Simulation summary

- Cu in Fm-3m, cubic, freestanding 3.04 nm (100) film, [001] transport, 17 ML slab, 300 K: PBEsol on rescaled r2SCAN geometries (remark: not checked against measurements) ballistic conductance per width (Fermi level shifted by -0.2 eV) 40.6 G₀/nm, ballistic conductance per width (Fermi level shifted by -0.1 eV) 41.8 G₀/nm, ballistic conductance per width (Fermi level shifted by +0.1 eV) 43.3 G₀/nm, ballistic conductance per width (Fermi level shifted by +0.2 eV) 43.5 G₀/nm
- HfF4 (100), ligand transfer F* + SiCl(CH3)3 → Cl* + SiF(CH3)3, which hands Cl to a top Hf atom (originally bonded to 6 F), 1.52 nm² supercell: r2SCAN+rVV10 (remark: this method missed its lab check on barriers) activation barrier (from the adsorbed state) 1.00 eV, transition-state energy (relative to the separated reactants) -0.13 eV, reverse barrier (from the adsorbed products) 1.00 eV, overall barrier (largest rise from any state to a later one, desorption included) 1.00 eV
- hydrogen interstitial (H_i) in a-InGaZnO4 quenched at a rate of 3 K/ps, sample of 32 electron-trapping sites, Fermi energy at the conduction band edge: hybrid DFT (HSE06) (remark: a learned potential made the glass) share of sites whose stable charge is +1 100 %
- sinoite (Si2N2O), N–vacancy complex (N(O)–Vac(O)), charge +1, Cs symmetry, local vibrational mode: the 2nd highest of 2, in a phonon gap: DFT (r2SCAN) (remark: its lab check passed, but had no case like this; the structure may be metastable in r2SCAN; may lie within the host's longitudinal optical band) isotope shift of the harmonic wavenumber (¹⁵N in place of ¹⁴N at the defect's N) -3.0 cm-1
- gas-phase reaction Te(nPr)2 → Te(nPr) + nPr: PBE0-D3(BJ) bond dissociation enthalpy at 298 K 211.8 kJ/mol, reaction entropy at 298 K and 1 bar 197 J/(mol K)
- Ti(OiPr)4 adsorbed on fluorinated wurtzite ZnO(10-10), with 11.9 F per nm², molecularly adsorbed at 0.50 per nm²: r2SCAN+rVV10 (remark: not checked against measurements; the surface is metastable, as it has a lower form; a bond of the surface opens) adsorption energy (negative if bound) -2.42 eV
- clean NiSi(010) slab (Miller indices referred to the Pnma cell with b shortest), C atom (bonded to 2 H, C and Al; one of 2 alike) of intact adsorbed AlEt3, adsorbed at an areal density of 0.89/nm²: r2SCAN on r2SCAN+rVV10 geometries (remark: the thin slab distorts; the surface is metastable, as it has a lower form; at best metastable, as a reacted form is lower) Bader charge of C (ground state) -0.63 e, Bader charge of C (with the core hole, counting its charge) -1.28 e, adsorbate's gain of Bader electrons with the core hole (which overstates the charge transfer) 0.42, range of the initial-state C 1s shifts over the like atoms (highest less lowest) 0.26 eV
- perovskite SrTiO3 with 1 Ti replaced by Zr in a supercell of 4 formula units, (111) epitaxial film at a biaxial misfit strain of -2%, P1 phase: HSE06 on r2SCAN+rVV10 geometries (remark: not checked against measurements; for one orientation of the dopants) calculated band gap 3.6 eV
- product complex of the gas-phase reaction Hf(CH3)2Cp2 + HOSiH2OSiH2OH → Hf(OSiH2OSiH2OH)(CH3)2Cp + CpH, singlet; second reactant: a molecular model of a pair of neighbouring silanols; surface modeled: silica: PW6B95-D3(BJ)//ωB97X-D3(BJ) (remark: not checked against measurements) enthalpy at 298 K relative to the separated reactants -46.7 kJ/mol
- Sc-substituted rutile TiO2 (16-f.u. supercell, 2 Sc_Ti, 1 oxygen vacancy), lowest in energy of the arrangements tried, relaxed to σ_ij = 0, P1 space group, indexed on the ideal rutile cell with a ≤ b: DFT (PBEsol) (remark: the same calculation in PBEsol on the r2SCAN+rVV10 structure missed its lab check; the rutile cell can't hold a distortion that may lower it) optical permittivity along a 6.37, optical permittivity along b 6.36, optical permittivity along c 7.47
- beta-Ga2O3 in C2/m, interstitial Ag: DD-RSH-CAM (remark: a lower state may be missing; less sure for a partly filled d or f shell; an unsure finite-size correction; a charge may not be stable; the carriers may be the host's own; the host's gap may be too wide; this method missed its lab check) transition level above valence band (+5/+4) 0.57 eV, transition level below conduction band (+5/+4) 5.17 eV
- hydroxylated (0001) surface of α-quartz SiO2 (geminal silanols, 9.7 OH/nm²), ordered monolayer of the silanetriol C11H26O3Si (O-H* + R-Si(OH)3 → O-Si(OH)2R* + H2O, R = undecyl), surface density 4.87 molecules per nm², 1 in each cell: optB88-vdW on rev-vdW-DF2 geometries (remark: this kind of calculation missed its lab check; such changes were mostly too negative; the silanes aren't cross-linked; includes a rearrangement of the surface) change in work function on coating (the step in the vacuum level, with no band bending) -1.33 eV
- gas-phase dissociative ionization e⁻ + Si(GeH3)(OMe)3 → Si(GeH3)(OMe)2 + OCH3⁺ (rearranged) + 2 e⁻: B2GP-PLYP-D3(BJ)//ωB97X-D3(BJ) (remark: not checked against measurements) thermochemical threshold energy at 0 K 12.22 eV
- TiN(111), with a full layer of O in the places of the next N, and H on one O in three, reaction O-H* + MoCl5 → O-MoCl4* + HCl at a full inhibitor layer of trimethoxy(propyl)silane (bound by Si(nPr)(OMe)3 + H* → SiC5H13O2* + CH4O; 1.8 per nm²), less one molecule per cell,, 1.62 nm² cell: rev-vdW-DF2//r2SCAN+rVV10 (remark: not checked against measurements) transition-state energy (relative to the separated reactants) -1.07 eV, shift of the transition-state energy by the inhibitor (inhibited less uninhibited surface, each at its best site) -0.31 eV, reaction energy (from the separated reactants to the adsorbed products) -1.16 eV, reaction energy (from the separated reactants to the separated products) -0.46 eV
- bcc Mo(110) / 7 atomic planes of N-terminated WC-type TaN(0001) / bcc Mo(110) junction, bottom layer first, 15, 14 and 15 surface cells matched in that order, strain at most 0.9%, close-packed rows parallel: DFT (r2SCAN) (remark: an idealized interface) interlayer spacing (between the lower Mo and the TaN) 1.42 Å, shortest Mo-N distance (between the lower Mo and the TaN) 2.13 Å, shortest Mo-Ta distance (between the lower Mo and the TaN) 2.82 Å
- dissociation of adsorbed CH2CHC(O)CHCCC into adsorbed CH2CC(O)CHCCC and H on Ir(211): harmonic transition-state theory on RPBE//rev-vdW-DF2 (remark: the barrier may be far too high, as the path may not begin at the reactant's lowest pose) log10 of the forward rate constant in s⁻¹ (200 °C) 8.7, log10 of the forward rate constant in s⁻¹ (300 °C) 9.6, log10 of the forward rate constant in s⁻¹ (400 °C) 10.2, log10 of the backward rate constant in s⁻¹ (300 °C, per site at unit coverages) 6.8